First-principles data

1. H-covered Ge(110), reaction H* + H* → H2(g) (recombinative desorption) at two bonded surface atoms (Ge-H and Sn-H), 1.36 nm² cell: transition-state theory on rev-vdW-DF2//r2SCAN+rVV10 (remark: r2SCAN+rVV10 missed its lab check on barriers; a higher saddle may lie on the way; the surface rearranged as it relaxed) log10 of the rate constant in s⁻¹ at 300 °C -0.3, log10 of the rate constant in s⁻¹ at 400 °C 1.8, log10 of the rate constant in s⁻¹ at 500 °C 3.3
2. otherwise clean Si(001)-2x1 strained in plane by +3.0%, reaction Cl* + H* → HCl(g) (recombinative desorption) at neighbouring atoms of two dimers in one row (Si-Cl and Si-H), 2.51 nm² cell: transition-state theory on r2SCAN+rVV10 (remark: this method missed its lab check on barriers; a bare dimer is flat rather than buckled in some state; a lower path may exist; on this stretched face a flat dimer may be lower; the products lie above the transition state; the saddle may be that of another motion) log10 of the rate constant in s⁻¹ at 400 °C -5.5, log10 of the rate constant in s⁻¹ at 600 °C -1.0, log10 of the rate constant in s⁻¹ at 800 °C 1.8, log10 of the rate constant in s⁻¹ at 1000 °C 3.7
3. hydroxylated α-cristobalite SiO2(101) with 4.9 single silanols per nm², reaction O-Si(OEt)3* → O-Si(OH)(OEt)2* + CH2=CH2 (alkene elimination; following O-H* + Si(OEt)4 → O-Si(OEt)3* + EtOH; the grafted Si is bonded to one O of the surface), 1.63 nm² cell: transition-state theory on rev-vdW-DF2//r2SCAN+rVV10 (remark: not checked against measurements) log10 of the rate constant in s⁻¹ at 100 °C -11.2, log10 of the rate constant in s⁻¹ at 200 °C -6.1, log10 of the rate constant in s⁻¹ at 300 °C -2.8, log10 of the rate constant in s⁻¹ at 400 °C -0.5
4. H-covered 2×1 Si0.25Ge0.75(001) surface, reaction H* + H* → H2(g) (recombinative desorption) at the two atoms of one dimer (Si-H and Si-H), 2.51 nm² cell: transition-state theory on HSE06-D3(BJ)//r2SCAN+rVV10 with a ωB97M-V cluster correction (remark: r2SCAN+rVV10 missed its lab check on barriers; one random arrangement of the alloy) log10 of the rate constant in s⁻¹ at 300 °C -10.9, log10 of the rate constant in s⁻¹ at 400 °C -7.3, log10 of the rate constant in s⁻¹ at 500 °C -4.6